First-principles data

HSE06@PBE predicts that a sheet of SnSe2 (+1% biaxial strain in its plane) has an electron affinity χ of 5.16 eV. HSEsol predicts that hexagonal Na6SbBi [No. 187] (on the lattice of Na6AsBi) has a calculated VBM–CBM gap of 0.73 eV. DFT (PBE) predicts that hexagonal Pt2Ge [No. 194] has an average DOS within approximately ±0.2 eV of the Fermi level of 0.595 states/eV per atom. revTPSS predicts that trigonal GaAlN2 [No. 156] (-1% biaxial strain in the (0001) plane) (remark: doubtful: it includes the strain energy of another functional's geometry) has an E(ε) − E(0) of 5.294 meV per atom. DFT (r2SCAN) gives tetragonal Sr3GaVO7 [No. 107] a magnetic moment per atom of 0.00 Bohr magnetons per atom. DFT (PBEsol) gives antifluorite Li2Se [No. 225] a hole effective mass (harmonic mean over directions) of 0.569 m0. DFT (PBEsol) gives cubic In4As3P [No. 215] a bulk modulus of 58 GPa. DFT (PBEsol) predicts that monoclinic Pd3NiGe2Si2 [No. 6] (+2% biaxial strain in the (001) plane) has a maximum first-shell bond length around palladium of 2.961 Å and a (001) out-of-plane strain of -2.141 %.